DFT results

Crystal  Case  Theory  Remark  Result
amorphous multicomponent oxide with In, Ga and Zn cations in a mole ratio of 2:3:1  Ga atom (neighbours O at 1.83, 1.87, 1.93, 2.03 and 2.09 Å; nearest metal Ga at 3.01 Å; 2.85 Å from the defect) at interstitial H (charge +1; as a hydroxyl; nearest metals Ga at 2.6 Å, Ga at 2.6 Å, In at 2.7 Å, Zn at 2.8 Å and Ga at 2.8 Å)  LAK ΔSCF on r²SCAN geometries  not checked against measurements; a learned potential made the glass; includes a lasting rearrangement of the glass; without the cell's charged background, about 0.2 eV higher per unit of positive charge  Ga 2p binding energy relative to the average for gallium in the defect-free film -0.01 eV
amorphous multicomponent oxide with In, Ga and Zn cations in a mole ratio of 5:1:6  Ga atom (neighbours O at 1.82, 1.86, 1.87 and 1.91 Å; nearest metal In at 3.00 Å), no defects, quench #7  HSE06 ΔSCF on r²SCAN geometries  not checked against measurements; a learned potential made the glass  Ga 2p binding energy relative to the average for gallium in the defect-free film 0.22 eV
a-GaZnO (Ga:Zn = 5:1)  Ga atom (neighbours O at 1.85, 1.90 and 1.92 Å; H at 1.53 Å; nearest metal Zn at 2.90 Å; 1.53 Å from the defect) at an O vacancy holding two H (charge +2; as one H on metal and a hydroxyl; the missing O was bonded to 3 Ga; nearest metals Ga at 1.6 Å, Ga at 2.6 Å, Ga at 3.0 Å, Ga at 3.3 Å and Ga at 3.3 Å)  r²SCAN ΔSCF  not checked against measurements; a learned potential made the glass; without the cell's charged background, about 0.2 eV higher per unit of positive charge  Ga 2p binding energy relative to the average for gallium in the defect-free film 0.21 eV
a-GaZnO (Ga:Zn = 1:1)  Ga atom (with a share of the trapped electrons; neighbours O at 1.87, 1.90 and 1.92 Å; nearest metal Zn at 2.32 Å; 4.51 Å from the defect) at interstitial H (charge -1; as a hydroxyl; nearest metals Zn at 2.3 Å, Zn at 2.4 Å, Ga at 2.6 Å, Zn at 2.9 Å and Ga at 2.9 Å)  HSE06 ΔSCF on r²SCAN geometries  not checked against measurements; a learned potential made the glass; metals trap two of the electrons; includes a lasting rearrangement of the glass; without the cell's charged background, about 0.2 eV higher per unit of positive charge  Ga 2p binding energy relative to the average for gallium in the defect-free film -0.52 eV
amorphous multicomponent oxide with In, Ga and Zn cations in a mole ratio of 1:4:1  Ga atom (neighbours O at 1.83, 1.84 and 1.89 Å; H at 1.56 Å; nearest metal Ga at 3.12 Å; 1.5 Å from the defect) at an O vacancy holding two H (charge +2; as one H on metal and a hydroxyl; the missing O was bonded to 3 Ga; nearest metals Ga at 1.5 Å, Zn at 2.9 Å, Ga at 3.0 Å, Ga at 3.0 Å and Ga at 3.0 Å)  LAK ΔSCF on r²SCAN geometries  not checked against measurements; a learned potential made the glass; includes a lasting rearrangement of the glass; without the cell's charged background, about 0.2 eV higher per unit of positive charge  Ga 2p binding energy relative to the average for gallium in the defect-free film -0.31 eV
a-InGaO (In:Ga = 1:5)  Ga atom (with a share of the trapped electrons; neighbours O at 1.89, 1.89 and 1.92 Å; nearest metal Ga at 2.45 Å; 2.78 Å from the defect) at interstitial H (charge -1; as a hydroxyl; nearest metals Ga at 2.3 Å, Ga at 2.8 Å, Ga at 2.8 Å, Ga at 2.8 Å and Ga at 3.2 Å)  r²SCAN ΔSCF  not checked against measurements; a learned potential made the glass; the structure isn't a minimum in HSE06; metals trap two of the electrons, and in HSE06 such forms are almost never as stable as charge +1; without the cell's charged background, about 0.2 eV higher per unit of positive charge  Ga 2p binding energy relative to the average for gallium in the defect-free film -0.92 eV
amorphous multicomponent oxide with In, Ga and Zn cations in a mole ratio of 1:3:6  random atom, defect-free  LAK ΔSCF on r²SCAN geometries  not checked against measurements; a learned potential made the glass  Ga 2p core-level shift (CLS) averaged over 16 sites and referenced to the mean Ga binding energy in the defect-free film 0.00 eV; XPS binding-energy shift of Ga 2p from the gallium average in the defect-free film (lowest value among 16 sites) -0.36 eV; Ga 2p binding energy minus its mean over Ga atoms in the defect-free film, highest of 16 sites 0.41 eV; 1σ width of the Ga 2p core-level shift (CLS) distribution for 16 sites 0.22 eV; mean Ga 2p core-level binding-energy shift over the 13 sites bonded to 4 O (relative to the Ga mean in the defect-free film) 0.03 eV; mean Ga 2p core-level binding-energy shift over the 3 sites bonded to 5 O (relative to the Ga mean in the defect-free film) -0.15 eV
Si3N4 on the polar faces of GaN  Ga atom (bonded to 3 N at 1.98 to 2.06 Å and 1 Ga at 2.61 Å; 1.8 Å from the defect's centre; 6.1 Å into the GaN from the interface at the Ga face (0001) of GaN) at an N vacancy (charge -1; 6.0 Å into the GaN from the interface at the N face (000-1) of GaN) in a stack  PBEsol ΔSCF on HSE06 geometries  atoms' shifts narrowly missed their lab check; one small model of the interface  Ga 2p core-level shift relative to the mean binding energy inside defect-free GaN -0.84 eV; Ga 2p binding energy shift due to initial-state effects, relative to the line averaged over the GaN interior before the defect is introduced -0.33 eV; final-state shift ΔE_fin(Ga 2p) relative to the defect-free GaN interior mean -0.51 eV
low-density a-InGaZnO4 (ρ = 5.24 g/cm³)  Ga atom (neighbours O at 1.80, 1.80, 1.81 and 1.97 Å; nearest metal In at 3.00 Å; 2.84 Å from the defect) at an O vacancy (charge +2; the missing O was bonded to 1 In and 2 Ga; nearest metals Ga at 2.0 Å, In at 2.6 Å, Zn at 2.8 Å, Ga at 2.8 Å and Ga at 3.2 Å)  r²SCAN ΔSCF  not checked against measurements; a learned potential made the glass; includes a lasting rearrangement of the glass; without the cell's charged background, about 0.2 eV higher per unit of positive charge  Ga 2p binding energy relative to the average for gallium in the defect-free film -0.35 eV
a-GaZnO (Ga:Zn = 1:5)  Ga atom (neighbours O at 1.81, 1.82 and 1.83 Å; H at 1.65 Å; nearest metal Zn at 2.89 Å; 1.65 Å from the defect) at an O vacancy holding two H (charge 0; as two H on metals; the missing O was bonded to 1 Ga and 3 Zn; nearest metals Ga at 1.8 Å, Zn at 2.0 Å, Zn at 2.7 Å, Zn at 2.8 Å and Zn at 3.1 Å)  r²SCAN ΔSCF  not checked against measurements; a learned potential made the glass  Ga 2p binding energy relative to the average for gallium in the defect-free film -0.12 eV
Al2O3 layer on the (0001) surface of GaN  Ga atom (bonded to 3 N at 1.93 to 1.97 Å; 1.9 Å from the defect's centre; 1.7 Å into the GaN from the interface at the N face (000-1) of GaN) at an N vacancy (charge +1; 0.9 Å into the GaN from the interface at the N face (000-1) of GaN) in a stack  PBEsol ΔSCF on HSE06 geometries  atoms' shifts narrowly missed their lab check; one small model of the interface; the glass has partly ordered  Ga 2p core-level shift relative to the mean binding energy inside defect-free GaN 0.45 eV; Ga 2p binding energy shift due to initial-state effects, relative to the line averaged over the GaN interior before the defect is introduced 0.81 eV; final-state shift ΔE_fin(Ga 2p) relative to the defect-free GaN interior mean -0.36 eV
amorphous In-Ga oxide (In:Ga = 2:1)  Ga atom (neighbours O at 1.86, 1.88, 2.00 and 2.01 Å; H at 1.90 Å; nearest metal In at 3.17 Å; 1.9 Å from the defect) at an O vacancy holding one H (charge +1; as H on metal; the missing O was bonded to 2 In and 1 Ga; nearest metals Ga at 2.0 Å, In at 2.1 Å, In at 2.2 Å, In at 3.4 Å and In at 3.6 Å)  r²SCAN ΔSCF  not checked against measurements; a learned potential made the glass; includes a lasting rearrangement of the glass; without the cell's charged background, about 0.2 eV higher per unit of positive charge  Ga 2p binding energy relative to the average for gallium in the defect-free film 0.45 eV
amorphous In-Ga oxide (In:Ga = 1:2)  Ga atom (with a share of the trapped electrons; neighbours O at 1.84, 1.89 and 2.00 Å; nearest metal Ga at 2.47 Å; 1.57 Å from the defect) at an O vacancy (charge 0; the missing O was bonded to 2 Ga; nearest metals Ga at 1.6 Å, Ga at 1.7 Å, Ga at 2.6 Å, In at 3.3 Å and In at 3.5 Å)  r²SCAN ΔSCF  not checked against measurements; a learned potential made the glass  Ga 2p binding energy relative to the average for gallium in the defect-free film -0.27 eV
a-InGaO (In:Ga = 1:1)  Ga atom (neighbours O at 1.86, 1.89, 1.97 and 2.16 Å; H at 1.65 Å; nearest metal In at 2.90 Å; 1.65 Å from the defect) at an O vacancy holding two H (charge 0; as two H on metals; the missing O was bonded to 2 In and 2 Ga; nearest metals Ga at 2.2 Å, Ga at 2.2 Å, In at 2.3 Å, In at 2.8 Å and In at 3.4 Å)  HSE06 ΔSCF on r²SCAN geometries  not checked against measurements; a learned potential made the glass  Ga 2p binding energy relative to the average for gallium in the defect-free film -0.35 eV
a-GaZnO (Ga:Zn = 2:1)  Ga atom (with a share of the trapped electrons; neighbours O at 1.85 and 1.95 Å; nearest metal Zn at 2.43 Å; 3.57 Å from the defect) at interstitial H (charge -1; as a hydroxyl; nearest metals Ga at 2.4 Å, Zn at 2.4 Å, Zn at 2.5 Å, Ga at 3.0 Å and Ga at 3.4 Å)  LAK ΔSCF on r²SCAN geometries  not checked against measurements; a learned potential made the glass; metals trap two of the electrons; includes a lasting rearrangement of the glass; without the cell's charged background, about 0.2 eV higher per unit of positive charge  Ga 2p binding energy relative to the average for gallium in the defect-free film -0.46 eV
amorphous form of Ga2O3  Ga atom (with a share of the trapped electrons; neighbours O at 1.87, 1.90 and 1.97 Å; nearest metal Ga at 2.49 Å; 1.63 Å from the defect) at an O vacancy (charge 0; the missing O was bonded to 2 Ga; nearest metals Ga at 1.4 Å, Ga at 1.6 Å, Ga at 2.7 Å, Ga at 3.6 Å and Ga at 3.6 Å)  LAK ΔSCF on r²SCAN geometries  not checked against measurements; a learned potential made the glass  Ga 2p binding energy relative to the average for gallium in the defect-free film -0.33 eV
GaN capped with SiO2 on its polar surfaces  Ga atom (bonded to 2 N at 1.89 to 1.95 Å and 2 O at 1.98 to 2.00 Å; bonded to the added O; 0.8 Å into the GaN from the interface at the Ga face (0001) of GaN) at an N vacancy with added O (charge +1; 1.3 Å into the GaN from the interface at the Ga face (0001) of GaN) in a stack  PBEsol ΔSCF on HSE06 geometries  atoms' shifts narrowly missed their lab check; one small model of the interface  Ga 2p core-level shift relative to the mean binding energy inside defect-free GaN 1.44 eV; Ga 2p binding energy shift due to initial-state effects, relative to the line averaged over the GaN interior before the defect is introduced 1.13 eV; final-state shift ΔE_fin(Ga 2p) relative to the defect-free GaN interior mean 0.31 eV
amorphous Al2O3 on β-Ga2O3(-201)  Ga atom (bonded to 5 O at 1.90 to 2.04 Å; 2.2 Å from the defect's centre; 2.3 Å into the β-Ga2O3 from the interface) at an O vacancy (charge +2; 0.8 Å into the β-Ga2O3 from the interface) in a stack  HSE06 ΔSCF  atoms' shifts narrowly missed their lab check; one small model of the interface; the glass has partly ordered; includes a wider rearrangement of the stack  Ga 2p core-level shift relative to the same atom in the defect-free structure 0.92 eV
amorphous multicomponent oxide with In, Ga and Zn cations in a mole ratio of 1:2:1  Ga atom (neighbours O at 1.89, 1.90, 1.93 and 2.25 Å; H at 1.62 Å; nearest metal Zn at 2.91 Å; 1.62 Å from the defect) at an O vacancy holding two H (charge 0; as two H on metals; the missing O was bonded to 2 Ga and 1 Zn; nearest metals Ga at 1.7 Å, Zn at 2.6 Å, Ga at 2.6 Å, Ga at 3.1 Å and Ga at 3.1 Å)  HSE06 ΔSCF on r²SCAN geometries  not checked against measurements; a learned potential made the glass; includes a lasting rearrangement of the glass  Ga 2p binding energy relative to the average for gallium in the defect-free film -0.02 eV
α-GaN  Sr dopant on a Ga site (Sr_Ga), charge -1, atom: Ga with 4 N at 1.88 to 1.98 Å, 3.2 Å from the defect  HSE06 ΔSCF on r²SCAN geometries  such values missed their lab check, which had only other elements  Ga 2p binding energy shift with respect to the pristine bulk -0.52 eV
zinc-blende GaP  N-H pair (N_P–H_i), charge -1, atom: Ga with 1 H at 1.78 Å, 1 N at 2.08 Å and 3 P at 2.41 to 2.55 Å, 1.8 Å from the defect  PBEsol ΔSCF on r²SCAN geometries  such values missed their lab check, which had only other elements; one k-point can split like atoms by about 0.3 eV  Ga 2p binding energy shift with respect to the pristine bulk -0.40 eV
Al2O3/Ga-terminated GaSb(001)  Ga atom (bonded to 2 O at 1.91 to 1.95 Å and 2 Sb at 2.67 to 2.73 Å; 0.8 Å into the GaSb from the interface) in a stack  r²SCAN ΔSCF on HSE06 geometries  atoms' shifts narrowly missed their lab check; one small model of the interface  gallium 2p binding energy minus its average over the interior of the GaSb 0.57 eV
amorphous multicomponent oxide with In, Ga and Zn cations in a mole ratio of 2:1:1  Ga atom (with a share of the trapped electrons; neighbours O at 1.89, 1.94 and 2.01 Å; nearest metal Zn at 2.47 Å; 1.8 Å from the defect) at an O vacancy holding one H (charge -1; as H on metal; the missing O was bonded to 1 In, 1 Ga and 1 Zn; nearest metals Zn at 1.5 Å, Ga at 1.8 Å, In at 2.0 Å, Ga at 2.7 Å and Zn at 3.5 Å)  LAK ΔSCF on r²SCAN geometries  not checked against measurements; a learned potential made the glass; the structure isn't a minimum in HSE06; it may ionize in a larger cell; metals trap two of the electrons, and in HSE06 such forms are almost never as stable as charge +1; without the cell's charged background, about 0.2 eV higher per unit of positive charge  Ga 2p binding energy relative to the average for gallium in the defect-free film -0.40 eV
amorphous multicomponent oxide with In, Ga and Zn cations in a mole ratio of 3:2:1  Ga atom (with a share of the trapped electrons; neighbours O at 1.92, 1.94 and 1.96 Å; nearest metal In at 2.70 Å; 2.84 Å from the defect) at an O vacancy holding one H (charge -1; as H on metal; the missing O was bonded to 1 In and 2 Ga; nearest metals Ga at 1.8 Å, In at 2.4 Å, Ga at 2.8 Å, In at 3.4 Å and Ga at 3.5 Å)  r²SCAN ΔSCF  not checked against measurements; a learned potential made the glass; it may ionize in a larger cell; metals trap two of the electrons, and in HSE06 such forms are almost never as stable as charge +1; without the cell's charged background, about 0.2 eV higher per unit of positive charge  Ga 2p binding energy relative to the average for gallium in the defect-free film -0.86 eV